When aqueous-phase silicon–oxygen bond scission by HF2⁻ in silicon oxynitride modeled as the SiF3-OSi(NH2)3 cluster (plus 3 explicit H2O, etchant conc. 1 M, proceeding associatively) is calculated with r2SCAN-D4/SMD//B3LYP-D4 (remark: this method missed its lab check; the change with temperature is unreliable), the log10 of the reaction rate per bond in 1/s from the Eyring equation at 80 °C with 1 M etchant is 4.6.
When an O atom (bonded to 3 Ga; 3.69 Å from the defect) at an O vacancy (charge +2; the missing O was bonded to 2 Ga and 2 Zn; nearest metals Ga at 2.2 Å, Ga at 2.4 Å, Zn at 2.5 Å, Zn at 2.7 Å and Ga at 3.0 Å) in Ga-Zn-O in the amorphous phase (Ga:Zn at. ratio 5:1) is calculated with HSE06 on r2SCAN geometries (remark: such values missed their lab check; a learned potential made the glass; includes a lasting rearrangement of the glass), the NQCC C_Q for ¹⁷O is -4.63 MHz.
When an O atom (bonded to 1 In and 3 Zn; 3.41 Å from the defect) at an O vacancy (charge +2; the missing O was bonded to 1 In and 3 Zn; nearest metals Zn at 2.0 Å, Zn at 2.3 Å, In at 2.4 Å, Zn at 2.6 Å and Zn at 3.3 Å) in amorphous oxide with a metal composition of In:Ga:Zn = 1:1:4 is calculated with r2SCAN meta-GGA (remark: such values missed their lab check; a learned potential made the glass), the NQCC C_Q for ¹⁷O is 2.88 MHz and the quadrupole asymmetry parameter η is 0.72.
When a freestanding 0.58-nm-diameter nanowire oriented along the [100] direction of rhodium aluminide (Pm-3m) (6-atom Al3Rh3 repeat unit) is calculated with PBEsol on rescaled r2SCAN geometries (remark: this method missed its lab check on elements' work functions), the WF is 4.11 eV.
We ran HSE06 hybrid DFT on the F-decorated N dangling bond at an Si–N–Si site close to the Si4O5N2-on-Si(001) interface (z = 4.5 Å into amorphous Si4O5N2, with z = 0 at interface 2) (remark: one site in one model; the site was built around H, so may be tight; a lower structure may be missing; not checked against measurements) and found that its energy released on binding a free F atom, with the defect in charge state 0 both before and after is 2.84 eV, its dissociation energy to release a free F atom with the Fermi level at the VBM of Si (positive if bound) is 2.50 eV, its E_b vs. free F atom (E_F at Si midgap, positive if bound) is 1.93 eV and its fluorine binding energy referenced to the free atom for a Fermi level at the silicon conduction band edge (positive when bound) is 1.37 eV.
We ran detailed balance with unit sticking on rev-vdW-DF2 on H2 adsorbed on Ru(10-11) (remark: this method missed its lab check on binding energies; some starts fell apart, so it may be short-lived) and found that its log10 of the desorption rate constant in s⁻¹ at 200 °C is 9.0, its log10 of the desorption rate constant in s⁻¹ at 300 °C is 9.9 and its log10 of the desorption rate constant in s⁻¹ at 400 °C is 10.5.
We ran DFT (PBEsol) on the band of the bend of OH bonded to Si (the highest in wavenumber of 3 such; one mode per cell) at the reacting site before the step Hf-O-H* + HfCl4 → Hf-O-HfCl3* + HCl (earlier: HfCl4 binds at O-H and loses Cl as HCl, then H2O replaces the grafted group's Cl with OH, releasing HCl (three times)) on OH-terminated α-cristobalite SiO2(101) with 4.9 single Si-OH groups per nm² (1.6 nm² per periodic cell) (remark: not checked against measurements) and found that its IR band intensity per simulation cell (electric field along the surface normal) is 27 km/mol.
We ran r2SCAN meta-GGA on F on O's site in amorphous In-Ga oxide (In:Ga = 1:1) (charge -1, as a fluoride ion, with two electrons trapped near it, with F bonded to In at 2.17 Å, In at 2.44 Å) (remark: a learned potential made the glass; in a larger cell the conduction band may take its electrons) and found that its highest harmonic frequency from a partial Hessian of the defect atoms only is 305 cm-1 and its net Bader charge of that fluorine atom is -0.82 e.
When the product complex of the gas-phase ligand exchange SiBr4 + AlH3 → SiHBr3 + AlH2Br (singlet) is calculated with ωB97X-D3(BJ), the distance between the Si and Br atoms whose bond is broken in the reaction is 3.68 Å, the Mayer bond order (MBO) of the Si–Br bond cleaved during the reaction is 0.04, the distance between the Al and H atoms whose bond is broken in the reaction is 3.18 Å, the Mayer bond order (MBO) of the Al–H bond cleaved during the reaction is 0.00, the Si–H distance (bond formed in the reaction) is 1.46 Å and the bond order (Mayer) of the Si–H bond formed on going from reactants to products is 0.93.
We ran rev-vdW-DF2 on atomic Cl adsorbed on Al-terminated θ-CuAl2(001) precovered with 10.9 N per nm² (1.46 nm² cell) (remark: this method missed its lab check on clean surfaces; the surface itself rearranges; may include a further rebuilding of the surface) and found that its E_ads (negative if bound) is -3.86 eV and its E_ads − E_ads(clean surface), positive if weaker is 0.04 eV.
When an isolated system of one neutral barium atom and one neutral osmium atom (ΔE = E_pair − ΣE_atom, lowest electronic state identified) is calculated with scalar-relativistic CCSD(T) (remark: not checked against measurements; less sure, as one determinant describes the pair poorly), the interatomic potential energy U(r) at r = 1 Å is 331.0 eV.
When Te substituting for Se in free-standing monolayer 2H-WSe2 is calculated with rev-vdW-DF2, the ground-state charge for electron chemical potential at midgap is 0.00 e.
We ran r2SCAN with HSE06 band edges on Ir on Zr's site in ZrSiO4 (I41/amd) (in the growth that favours it most, with chemical potentials relative to the elements of -0.66 eV for Ir and -9.29 eV for Zr) (remark: not checked against measurements) and found that its formation energy with the Fermi level at midgap is 3.42 eV.
When Fe in an interstitial position (Fe_i) in hexagonal gallium nitride (most favourable atomic arrangement for each defect charge) is calculated with r2SCAN meta-GGA (remark: not checked against measurements), the minimum principal component of the elastic dipole tensor, charge state +3, Fermi level at the valence band maximum (positive for expansion) is 13.1 eV, the intermediate principal value of the force dipole tensor (elastic dipole, positive for dilation of the crystal) in the +3 charge state, E_F at the valence band top is 22.4 eV and the largest principal value of the elastic dipole tensor in charge state +3 with the Fermi level at the VBM (positive for lattice expansion) is 22.4 eV.
We ran RPBE on r2SCAN geometries on an Rh atom occupying an Zr site in amorphous Ni50Zr50 (averaged over sites) (remark: not checked against measurements; a learned potential made the glass; only 2 sites gave a value) and found that its substitutional formation energy referenced to bulk Rh and bulk Zr is -0.56 eV.
We ran scalar-relativistic Hartree-Fock on an isolated system of one neutral ruthenium atom and one neutral platinum atom (lowest-energy electronic solution found, head-on encounter, energy as E_CM) (remark: not checked against measurements; lacks spin-orbit coupling, which matters here) and found that its minimum internuclear distance at a collision energy of 1 eV is 2.104 Å, its minimum internuclear distance at a collision energy of 3 eV is 1.942 Å, its minimum internuclear distance at a collision energy of 10 eV is 1.710 Å, its minimum internuclear distance at a collision energy of 30 eV is 1.458 Å and its minimum internuclear distance at a collision energy of 100 eV is 1.191 Å.
When an unsupported 8-cation-layer (101) slab cleaved from ferroelectric o-Hf0.5Zr0.5O2 (Pca21) (polar axis along c, alternating Hf and Zr planes, 3 H2O adsorbed per 37 Å² surface cell on each side) is calculated with r2SCAN+rVV10 (remark: not checked against measurements; it may have no barrier to the lower form; sensitive to the arrangement of H; only metastable), the vacuum level on the side the polarization points toward minus that on the opposite side is -2.86 eV and the ionization energy shift with respect to the bare film (referenced to the bulk band edge, average of both faces) is -0.63 eV.
When the H3O⁺-assisted cleavage of the Si-O bond in the HSQ model cluster SiH(OH)2-OSiH3 by aqueous HF (3 additional explicit water molecules, 1 M preassociated etchant, alternative associative pathway, not the lowest path found) is calculated with PBE0-D3(BJ)/SMD//B3LYP-D4 (remark: this method missed its lab check), the overall free-energy barrier ΔG‡ (25 °C, largest climb from the reactants or any earlier minimum) is 65.4 kJ mol⁻¹.
When D022 vanadium trialuminide (Al3Ti-type (D0_22) monocrystal with (110) top facet, current flow in the plane of that facet and normal to [1-11], zero surface specularity) is calculated with r2SCAN + a Boltzmann size-effect model (remark: not checked against measurements; its bulk resistivity comes from a calculation that missed its lab check), the 295 K resistivity of a 5 nm-thick film is 128 μΩ cm, the 295 K resistivity of a 10 nm-thick film is 87.6 μΩ cm and the 295 K resistivity of a 20 nm-thick film is 63.6 μΩ cm.
We ran r2SCAN meta-GGA on grain boundary diffusion of Si along the Σ5 (310)[001] symmetric tilt grain boundary in fcc Cu (remark: this method missed its lab check) and found that its E_seg relative to the most stable bulk Cu site (negative = bound) is -0.35 eV.
When Ti-Si divacancy in TiSi2 (Fddd) (with a the shortest axis and c the longest) is calculated with RPBE (remark: the same calculation in r2SCAN missed its lab check on diffusion in compounds), the effective defect formation energy in the stoichiometric compound at 300 °C is 4.16 eV.
We ran LAK on r2SCAN geometries on an O atom (bonded to 1 In and 3 Zn; 3.05 Å from the defect) at interstitial H (charge -1; as H on metal; nearest metals Ga at 1.8 Å, Zn at 1.8 Å, Zn at 2.0 Å, Ga at 2.7 Å and In at 3.5 Å) in a-InGaZnO4 model prepared by cooling at 270 K/ps (remark: such values missed their lab check; a learned potential made the glass; usually not the lowest form at this charge) and found that its NQCC C_Q for ¹⁷O is 2.03 MHz.
We ran r2SCAN meta-GGA on monoclinic (P21/c) ZrO2 with Al on 18.8% of the cation sites and compensating vacancies on 4.69% of the O sites (stress-free, one quasi-random Zr26Al6O61 cell) (remark: not checked against measurements) and found that its one third of the trace of the optical dielectric tensor is 4.52.
When an Ir atom inserted into amorphous Ti35Al15N50 (relaxed from the largest voids, site-averaged) is calculated with r2SCAN meta-GGA (remark: a learned potential made the glass), the Q_B(Ir) at the TS of the lowest-E_a hop is -1.38 e, the volume of the Bader basin of Ir at the easiest hop's saddle is 24.8 Å³, the μ(Ir) at the saddle point, lowest-barrier hop is 0.0 μB and the distance between Ir and the closest neighboring atom at the saddle point of the lowest-barrier jump is 2.20 Å.